{"compound": "amorphous Ga-Zn oxide (Ga:Zn = 1:1)", "system": "O atom (bonded to 1 Ga and 2 Zn at 1.79 to 1.97 Å), defect-free, quenched sample 6", "method": "r2SCAN", "remark": "such values missed their lab check; a learned potential made the glass", "NQCC C_Q for ¹⁷O [MHz]": 5.83, "EFG asymmetry parameter η": 0.75}
{"compound": "amorphous Ga2O3 (a-Ga2O3)", "system": "O atom (bonded to 3 Ga; 3.48 Å from the defect) at interstitial H (charge -1; as a hydroxyl; nearest metals Ga at 2.5 Å, Ga at 2.5 Å, Ga at 2.8 Å, Ga at 2.9 Å and Ga at 3.1 Å)", "method": "LAK on r2SCAN geometries", "remark": "such values missed their lab check; a learned potential made the glass; metals trap two of the electrons", "NQCC C_Q for ¹⁷O [MHz]": 4.43}
{"compound": "In-Zn-O in the amorphous phase (In:Zn at. ratio 1:5)", "system": "O atom (bonded to 4 Zn; 3.14 Å from the defect) at an O vacancy (charge 0; the missing O was bonded to 2 In and 2 Zn; nearest metals Zn at 1.7 Å, In at 1.9 Å, In at 2.3 Å, Zn at 2.3 Å and Zn at 2.9 Å)", "method": "LAK on r2SCAN geometries", "remark": "such values missed their lab check; a learned potential made the glass; it may ionize in a larger cell", "NQCC C_Q for ¹⁷O [MHz]": 3.91}
{"compound": "amorphous In2O3 (a-In2O3)", "system": "O atom (bonded to 4 In; 3.38 Å from the defect) at interstitial H (charge +1; as a hydroxyl; nearest metals In at 2.7 Å, In at 2.7 Å, In at 2.7 Å, In at 3.2 Å and In at 3.8 Å)", "method": "HSE06 on r2SCAN geometries", "remark": "such values missed their lab check; a learned potential made the glass; the structure isn't a minimum in HSE06", "NQCC C_Q for ¹⁷O [MHz]": -1.86}
{"compound": "Ga-Zn-O in the amorphous phase (Ga:Zn at. ratio 5:1)", "system": "O atom (bonded to 2 Ga and 1 Zn at 1.78 to 2.32 Å), non-defective cell, melt-quench realization 5", "method": "r2SCAN", "remark": "such values missed their lab check; a learned potential made the glass", "NQCC C_Q for ¹⁷O [MHz]": 5.32, "EFG asymmetry parameter η": 0.70}
{"compound": "In-Zn-O in the amorphous phase (In:Zn at. ratio 2:1)", "system": "O atom (bonded to 3 In and 1 Zn; 2.99 Å from the defect) at interstitial H (charge -1; as H on metal; nearest metals Zn at 1.7 Å, In at 2.1 Å, In at 3.0 Å, Zn at 3.3 Å and In at 3.9 Å)", "method": "HSE06 on r2SCAN geometries", "remark": "such values missed their lab check; a learned potential made the glass; usually not the lowest form at this charge", "NQCC C_Q for ¹⁷O [MHz]": 3.28}
{"compound": "amorphous Ga-Zn oxide (Ga:Zn = 1:2)", "system": "O atom (bonded to 4 Zn; 3.64 Å from the defect) at interstitial H (charge -1; as a hydroxyl; nearest metals Zn at 2.4 Å, Zn at 2.6 Å, Zn at 2.6 Å, Zn at 2.6 Å and Zn at 2.7 Å)", "method": "r2SCAN", "remark": "such values missed their lab check; a learned potential made the glass; metals trap two of the electrons, and in HSE06 such forms are almost never as stable as charge +1; includes a lasting rearrangement of the glass", "NQCC C_Q for ¹⁷O [MHz]": 1.84, "EFG asymmetry parameter η": 0.64}
{"compound": "In-Ga-Zn oxide (amorphous, 5:1:3 metal atomic ratio)", "system": "O atom (bonded to 2 In and 2 Zn; 3.79 Å from the defect) at an O vacancy holding two H (charge 0; as two H on metals; the missing O was bonded to 2 In and 2 Zn; nearest metals In at 2.1 Å, Zn at 2.3 Å, In at 2.4 Å, Zn at 2.6 Å and Zn at 3.7 Å)", "method": "LAK on r2SCAN geometries", "remark": "such values missed their lab check; a learned potential made the glass", "NQCC C_Q for ¹⁷O [MHz]": -1.59}
{"compound": "In-Ga-Zn oxide (amorphous, 1:4:1 metal atomic ratio)", "system": "O atom (bonded to 1 In and 2 Ga; 3.20 Å from the defect) at interstitial H (charge -1; as a hydroxyl; nearest metals Ga at 2.4 Å, Ga at 2.7 Å, In at 2.8 Å, In at 3.0 Å and Ga at 3.1 Å)", "method": "r2SCAN", "remark": "such values missed their lab check; a learned potential made the glass; metals trap two of the electrons, and in HSE06 such forms are almost never as stable as charge +1", "NQCC C_Q for ¹⁷O [MHz]": 4.97, "EFG asymmetry parameter η": 0.08}
{"compound": "In-Ga-Zn oxide (amorphous, 3:1:1 metal atomic ratio)", "system": "O atom (bonded to 2 In, 1 Ga and 1 Zn; 2.87 Å from the defect) at an O vacancy (charge 0; the missing O was bonded to 1 In and 2 Ga; nearest metals In at 1.5 Å, Ga at 1.6 Å, Ga at 2.4 Å, Zn at 2.7 Å and In at 3.4 Å)", "method": "r2SCAN", "remark": "such values missed their lab check; a learned potential made the glass", "NQCC C_Q for ¹⁷O [MHz]": 3.33, "EFG asymmetry parameter η": 0.68}
{"compound": "In-Ga-O in the amorphous phase (In:Ga at. ratio 3:1)", "system": "O atom (bonded to 1 In and 2 Ga at 1.82 to 2.14 Å), non-defective cell, melt-quench realization 7", "method": "HSE06 on r2SCAN geometries", "remark": "such values missed their lab check; a learned potential made the glass", "NQCC C_Q for ¹⁷O [MHz]": 4.98}
{"compound": "In-Ga-O in the amorphous phase (In:Ga at. ratio 1:2)", "system": "O atom (bonded to 1 In and 2 Ga at 1.83 to 2.12 Å) (the higher in coupling of 2 such), non-defective cell, melt-quench realization 8", "method": "HSE06 on r2SCAN geometries", "remark": "such values missed their lab check; a learned potential made the glass", "NQCC C_Q for ¹⁷O [MHz]": 6.47}